| Crystal | Symmetry | System | Theory | Result |
|---|---|---|---|---|
| KIn2Sb2 | P6_3/mmc | - | r²SCAN+rVV10 | bulk modulus B 29 GPa |
| La3GaO6 | Cmc21 | temperature: 900, carriers: electrons, doping: 19 | r²SCAN | best-to-worst-axis S²σ ratio at 900 K from AMSET, at the electron concentration that maximizes the best-axis S²σ 1.8; peak n-type ZT at 900 K with an assumed lattice thermal conductivity 0.06; conduction-band deformation potential 1.6 eV; high-frequency dielectric constant used as input to AMSET 4.0; zero-frequency dielectric constant ε(0) given to AMSET 17.3; effective polar-optical-phonon (POP) energy 59 meV |
| CaPdIn4 | Pmma | spin-orbit: if heavy | linear response in r²SCAN | electron-phonon coupling parameter λel-ph 0.42 |
| α-titanium aluminium carbide 312 | - | - | isotropic Eliashberg theory in r²SCAN | superconducting critical temperature Tc (isotropic Migdal–Eliashberg, r2SCAN, with any spin–orbit coupling correction) 0.0 K |
| Sc2Ti2O7 | C2/m | - | r²SCAN | D_calc 3.44 g/cc; decomposition energy ΔEd (compound minus competing phases) 10 meV/atom; cohesive energy 6.94 eV per atom |
| MgVO3 | P-1 | - | r²SCAN+U | D_calc 4.09 g/cc; decomposition energy ΔEd (compound minus competing phases) 22 meV/atom |
| Zr3SnO8 | P-43m | - | r²SCAN | a-axis lattice thermal conductivity at room temperature (r2SCAN, phonon BTE) 4.08 W/m·K; component of the lattice thermal conductivity tensor along b at room temperature (DFT-r2SCAN, BTE) 4.08 W/m·K; c-axis lattice thermal conductivity at room temperature from the Boltzmann transport equation with r2SCAN 4.08 W/m·K; phonon MFP at 50% of cumulative κL at room temperature from the Boltzmann transport equation with r2SCAN 5.1 nm; Tr(κL)/3 of the isotopically pure material at room temperature (BTE, r2SCAN functional) 4.10 W/m·K; four-phonon scattering rate of heat-carrying phonons normalized to their total rate at room temperature (Boltzmann equation, r2SCAN functional) 12.6 % |
| TlICl4 | I4/mcm | - | r²SCAN | net magnetization 0.00 μ_B/atom |
| MgNb2O6 | Pnma | - | HSE06 | net magnetization 0.00 μ_B/atom |
| Ca3Au2Bi | P-3m1 | - | r²SCAN+rVV10 | bulk modulus B 45 GPa |
| TaGeH | P-6m2 | - | r²SCAN | volume per atom 12.2 Å3/atom |
| SmThN2 | R-3m | - | r²SCAN | D_calc 10.17 g/cc; decomposition energy ΔEd (compound minus competing phases) 6 meV/atom; electronic density of states at the Fermi level N(EF) 0.29 per eV per atom |
| Li5PSe4Cl2 | Amm2 | - | rev-vdW-DF2 | D_calc 3.06 g/cc; decomposition energy ΔEd (compound minus competing phases) 22 meV/atom |
| SrIrO4 | C2/c | - | HSE06 | calculated direct gap Eg^dir 1.92 eV; calculated band-gap energy (incl. SOC) 1.88 eV |
| corundum-type Mg4Nb2O9 | - | - | HSE06, of the electrons alone, at long wavelengths | birefringence Δn 0.021; optical refractive index 1.906 |
| CaZrAs2 | R-3m | - | PBEsol | room-temperature resistivity 29.8 micro-ohm cm |